DFT results

With HISS, we obtain for ordered WS1.5Te0.5 (P1) a theoretical E_g of 1.40 eV.